Calculated properties

Na3LiFeH6 (sodium lithium iron hydride) [R-3c, #167]; the Bethe-Salpeter equation (on r²SCAN's bands); binding energy of the lowest singlet exciton by the Bethe-Salpeter equation: 1.503 eV; height of the first bright exciton above the lowest singlet: 1185 meV; separation of the lowest singlet from the first that isn't dark: 1098 meV; total oscillator strength of the first bright exciton: 0.13 per nm³; best-polarised oscillator strength of the first bright exciton: 0.4 per nm³; height of the lowest singlet exciton above the lowest triplet: 481.2 meV
intermetallic MgPd2Ag [I4/mmm, #139]; r2SCAN meta-GGA; volume: 15.9 Å³ per atom
Hg3V2O6 (mercury vanadium oxide) [C2/m, #12], (110) facet; r2SCAN meta-GGA; surface energy: 0.24 J/m²
CaNiCo2O6 (calcium nickel cobalt oxide) [Cmcm, #63], (001) facet, non-spin-polarized; r²SCAN+rVV10; ionization energy: 1.99 eV